First-principles data

formula	space group	case	theory	remark	result
NbCu7	Fm-3m	-	r2SCAN meta-GGA	-	energy of formation 0.23 eV/atom
tetragonal Ti₅Ni₃	P4/mmm	(001) biaxial strain, ε_∥ = +2.4%, ε_⊥ = 0	r2SCAN meta-GGA	-	mean distance to the nearest neighbour 2.637 Å; shortest distance from Ti to its first shell of neighbours 2.580 Å; longest distance from Ti to its first shell of neighbours 3.383 Å
trigonal ordered Ba₀.₅Sr₀.₅SO₄	P-3m1	-	HSE06 hybrid DFT	doubtful	hole mass (harmonic mean over directions) 2.909 m_e
AlBN2	P3m1	-	DFT (PBEsol)	-	static permittivity 10.3
monoclinic Ga₆PAs₅	C2	uniaxially strained by +1% along [100]	r2SCAN meta-GGA	-	hole mass (harmonic mean over directions) 0.141 m_e; energy relative to the unstrained cell 0.765 meV/atom; uniaxial stress, positive in tension 1.100 GPa
monoclinic C₈H₆S₂	P2₁/c	+1.2% [001]/[010] shear strain	HSE06+D3(BJ)	-	calculated band gap 3.42 eV
tetragonal Zr₄Cr₂IrRh	P4/mmm	at the lattice parameters of Nb₄Cr₂IrRh	DFT-LDA	-	density of states within about 0.2 eV of the Fermi level 0.861 states/eV per atom; largest spin moment on one atom 0.000 μB
rhombohedral Cd₂AlBiO₆	R3	-	r2SCAN0	-	calculated band gap 3.05 eV